Calculated properties

In2AsP (P-4m2)
functional: vdW-DF
density of states N(E) averaged over approximately E_F ± 0.2 eV: 0.458 states/eV per atom
average Fermi velocity: 8.740 10⁵ m/s